Simulation summary

Compound & Case & Method & Remark & Result \\
\hline
clean Cu(111) & Ge atom (in Ge2H5; bonded to 3 H and Ge) of reacted Ge2H6 (split into Ge2H5 (on Cu) and H (on Cu)), coverage 1.14 per nm² & r2SCAN ΔSCF on r2SCAN+rVV10 geometries & not checked against measurements; a 3p hole stands in for the 3d one; other products may be lower & Ge 3d5/2 CLS (reference: Ge bonded to 3 H and Ge in Ge2H6 gas, adsorbate-free surface WF added) -1.84 eV; initial-state contribution to the Ge 3d5/2 core-level shift relative to Ge bonded to 3 H and Ge in gas-phase Ge2H6 (work function of the adsorbate-free surface added) 0.86 eV; final-state part of ΔBE(Ge 3d5/2) vs. Ge bonded to 3 H and Ge in Ge2H6(g) (work function Φ of the adsorbate-free surface added) -2.70 eV \\
low-density non-crystalline InGaZnO4 (mass density 5.53 g/cm³) & Ga atom (neighbours O at 1.83, 1.83 and 1.86 Å; H at 1.64 Å; nearest metal Zn at 3.09 Å; 1.64 Å from the defect) at an O vacancy holding two H (charge +2; as one H on metal and a hydroxyl; the missing O was bonded to 1 Ga and 2 Zn; nearest metals Ga at 2.1 Å, Zn at 2.2 Å, Zn at 2.5 Å, Zn at 3.3 Å and Ga at 3.9 Å) & r2SCAN meta-GGA & not checked against measurements; a learned potential made the glass; without the cell's charged background, about 0.2 eV higher per unit of positive charge; with the core hole its sign may differ & ΔEB(Ga 1s, initial state) with respect to the pristine-film Ga average 0.12 eV; initial-state Ga 1s core-level shift (CLS) from the same atom's binding energy in the pristine structure 0.79 eV \\
OH-covered wurtzite CoO(0001) (5.7 bridging OH/nm²) as a model for the native oxide on Co & H2O adsorbed on a full inhibitor layer of aniline (bound by aniline + OH* → C6H6N* + H2O; 3.6 per nm²), 1.40 nm² cell & r2SCAN+rVV10 & includes a rearrangement of the surface & shortest adsorbate–surface O–Co distance (O of the adsorbate, Co of the surface) 2.01 Å; shortest adsorbate–surface H–O distance (H of the adsorbate, O of the surface) 1.64 Å; shortest adsorbate–surface H–N distance (H of the adsorbate, N of the surface) 1.80 Å; maximum fractional increase in the molecule's O-H bond length upon adsorption 4 %; Bader charge of the adsorbate 0.00 e \\
SeH⁻ formation by gas-phase elimination of atomic Cl from SeHCl⁻ & - & ωB97M-V//ωB97X-D3(BJ) & not checked against measurements & D(0 K) 2.11 eV \\
the reaction Ni(tmeda)Cl2* + Al(C2H5)3* → Ni(tmeda)Cl* + Al(C2H5)3Cl* on Al/Ni-terminated NiAl(110) & tmeda: tetramethylethylenediamine & harmonic transition-state theory on rev-vdW-DF2 & this method missed its lab check on barriers; only an estimate, as no saddle converged; further bonds break past the saddle & log10 k_fwd (s⁻¹ per site, unit coverages) at 200 °C 7.0; log10 k_fwd (s⁻¹ per site, unit coverages) at 300 °C 7.9; log10 k_fwd (s⁻¹ per site, unit coverages) at 400 °C 8.5; log10 of the reverse rate constant in s⁻¹ at 300 °C, per site at unit coverages 1.4 \\
gas-phase dissociative electron attachment e⁻ + SbH2(NEtMe) → SbH(NEtMe)⁻ + H & - & CCSD(T)//ωB97X-D3(BJ) & not checked against measurements & Eth (thermochemical, 0 K) 1.45 eV \\
gas-phase dissociative ionization e⁻ + Si(NHMe) → Si⁺ + NHMe + 2 e⁻ & - & B2GP-PLYP-D3(BJ)//ωB97X-D3(BJ) & not checked against measurements & Eth (thermochemical, 0 K) 12.15 eV \\
amorphous SiO2 with 4.1 OH per nm² & inhibitor layer of 3-hexyne (bound by hexyne + H* → C6H11*), 1.45 nm² cell & ωB97M-V//r2SCAN+rVV10 & r2SCAN+rVV10 missed its lab check on layers' densities and losses; one patch of a glass that a learned potential made; the slab has a lower form; this layer may not form & saturation coverage, until sites run out or further molecules gain over 0.7 eV less than the first 3.4 molecules per nm² \\
gas-phase ligand exchange Si(CH3)3(N(CH3)2) + BH3 → SiH(CH3)3 + BH2N(CH3)2 & - & ωB97X-D3(BJ) & - & internuclear separation of the reacting Si–N bond in the first reactant 1.74 Å; Mayer bond index for the Si-N bond that reacts in the first reactant 1.07; Hirshfeld charge q_Si in reactant 1 0.41 e; B–H interatomic distance for the bond undergoing reaction in the second reactant 1.20 Å; Mayer bond order in reactant 2 of the B–H bond involved in the reaction 0.98; q_Hirshfeld(B) in reactant 2 0.18 e \\
Si in the Σ = 5 (310) symmetric tilt boundary of fcc Al, tilt axis [001] & substituting for Al, 3.96 solute atoms per nm² & r2SCAN meta-GGA & - & minimum Si-Al internuclear distance 2.50 Å; normal expansion relative to the clean grain boundary -0.13 Å \\
clean Ru(0001) & C atom (in C14H17Ru; bonded to H, 2 C and Ru, and to 2 Ru of the surface) of the adsorbed product of the step Ru(EtCp)2 → C14H17Ru* + H* (Ru(EtCp)2 dissociates at a C-H bond of an ethyl's CH3), coverage 0.99 per nm² & RPBE ΔSCF on r2SCAN+rVV10 geometries & its lab check passed, but had no case like this; the product may have lower forms & C 1s core-level binding energy (CLBE, Fermi-level reference, aligned to one measured peak) 285.41 eV \\
Cp adsorbed on Si-terminated PtSi(011) (axes b < a < c) & - & rev-vdW-DF2 & - & Bader net charge Q_ads -1.09 e; Δφ on adsorption at 1.58 nm² per adsorbate -0.40 eV; upper end of the adsorbate's harmonic vibrational spectrum 3115 1/cm \\